Computed values

Ru2Al3 (space group I4/mmm), Sc on Ru's site, rich limits set by the pure elements or spontaneous vacancies, ignoring other compounds | PBEsol on r2SCAN geometries (remark: not checked against measurements) | solution energy (Ru-rich, Sc from bulk Sc): 1.19 eV | solution energy (Al-rich, Sc from bulk Sc): -0.49 eV
corundum (Al₂O₃), Hf_{Al}-C_{O} associate, charge 0, spin 1/2, about C1 symmetry, nucleus: O with 3 Al at 1.84 to 1.99 Å and 1 Hf at 2.06 Å, 4.05 Å from the atom with the most spin | r2SCAN on HSE06 geometries (remark: in a test radical the isotropic part was over 25% off the all-electron value) | isotropic ¹⁷O hyperfine coupling a: -17.4 MHz | axial ¹⁷O hyperfine coupling b (A∥ = a + 2b): -4.93 MHz
free-standing pentagonal PdSe₂ ML with Sb on one Se site | rev-vdW-DF2 (remark: such values missed their lab check) | transition level above valence band (+1/0): -0.24 eV | transition level below conduction band (+1/0): 1.63 eV | transition level relative to the vacuum level (+1/0): -5.83 eV | transition level above valence band (0/-1): 0.78 eV | transition level below conduction band (0/-1): 0.61 eV | transition level relative to the vacuum level (0/-1): -4.81 eV
interstitial H near the interface of Al2O3 on Ge(001), 0.3 Å into the Ge from interface 2, the lower (001) face of Ge against Al2O3, bonded to 1 O at charge +1, bonded to 1 O at charge -1 | HISS (remark: one site in one model; its rebonding leaves an atom further out short of a bond; the H stays a proton, with its electrons on the stack's own atoms; its depth differs with its charge; the same calculation in HSE06 missed its lab check) | effective correlation energy U (charge 0): -3.87 eV
silylated SiO₂ (α-cristobalite, (101) face) with 2.4 –OSi(CH₃)₃ and 2.4 residual OH per nm², surface O atom (bonded to H and Si, and to B of the adsorbate; 3.3 Å below the adsorbate-free surface's top heavy atom) beside intact adsorbed BH3, adsorbed at a surface density of 0.61 × 10¹⁴ per cm² | r2SCAN on r2SCAN+rVV10 geometries (remark: one of several forms of this termination; at best metastable, as a reacted form is lower) | Bader charge of O (ground state): -1.49 e | Bader charge of O (with the core hole, counting its charge): -1.03 e
H loss from cyclo[CCCHCHCH]* to the surface, giving cyclo[CCCCHCH]* + H*, on Si/Ti-terminated Ti₅Si₃(0001) | harmonic transition-state theory on RPBE//rev-vdW-DF2 (remark: the program warned about an electronic state) | log10 of the forward rate constant in s⁻¹ (200 °C): -0.9 | log10 of the forward rate constant in s⁻¹ (300 °C): 1.6 | log10 of the forward rate constant in s⁻¹ (400 °C): 3.3 | log10 of the backward rate constant in s⁻¹ (300 °C, per site at unit coverages): -5.9
an S vacancy with added H near the interface of h-BN on monolayer MoS2, 1.5 Å into the monolayer MoS2 from interface 1 | r2SCAN+rVV10 (remark: one site in one model; includes a wider rearrangement of the stack; not checked against measurements) | binding energy (positive if bound) relative to a free H atom (charge -2 before and after): 2.54 eV
Sn adatom at a close-packed Ni(100) step | transition-state theory on RPBE (remark: the same calculation in r2SCAN+rVV10 missed its lab check on barriers) | rate per path of hopping along the step's foot (25 °C): 5.1e+07 s⁻¹ | rate per path of hopping along the step's foot (100 °C): 4.3e+08 s⁻¹ | rate per path of hopping along the step's foot (250 °C): 4.8e+09 s⁻¹ | rate per path of hopping along the step's foot (400 °C): 1.9e+10 s⁻¹
gas-phase formation of Ta(NH₂)₂Cl₃ and HCl from Ta(NH₂)Cl₄ and NH₃ by protonolysis | ωB97X-D3(BJ) | Ta-Cl distance (reacting bond in the first reactant): 2.32 Å | Ta-Cl Mayer bond order (reacting bond in the first reactant): 1.09 | Hirshfeld charge on the Ta in the first reactant: 0.64 e | H-N distance (reacting bond in the second reactant): 1.01 Å | H-N Mayer bond order (reacting bond in the second reactant): 1.00
indium zinc oxide (amorphous, 5 In per 1 Zn), O atom (bonded to 4 In; to 3 In without the defect; 2.73 Å from the defect) at an O vacancy holding one H (charge -1; as H on metal; the missing O was bonded to 4 In; nearest metals In at 1.7 Å, In at 2.4 Å, In at 2.4 Å, In at 2.8 Å and Zn at 3.4 Å) | r2SCAN (remark: not checked against measurements; a learned potential made the glass; metals trap two of the electrons, and in HSE06 such forms are almost never as stable as charge +1; without the cell's charged background, about 0.2 eV higher per unit of positive charge; with the core hole its sign may differ) | initial-state O 1s binding-energy shift (relative to its element's mean in the defect-free film): 0.06 eV | initial-state O 1s binding-energy shift (relative to the same atom without the defect): 0.41 eV
pseudomorphic Al0.25Ga0.75N on GaN(0001), added F atom (bonded to 3 Ga at 2.19 Å; 1.6 Å into the GaN from the interface at the Ga face (0001) of GaN) at an N vacancy with added F (charge +2; 1.6 Å into the GaN from the interface at the Ga face (0001) of GaN) in a stack | PBEsol ΔSCF on HSE06 geometries (remark: atoms' shifts narrowly missed their lab check; one small model of the interface; the alloy is an ordered stand-in) | core-level F 1s binding energy (from the valence band maximum of GaN, calibrated to one measured line): 685.69 eV
surface reaction CH₃NH_ads → CH₃_ads + NH_ads over Pt(111) | rev-vdW-DF2 | C-N distance in the transition state (breaking bond): 1.94 Å | magnitude of the transition state's imaginary frequency (rigid slab): 557 cm-1 | net Bader charge on the adsorbate in the transition state: -0.20 e | zero-point correction to the forward barrier: -0.12 eV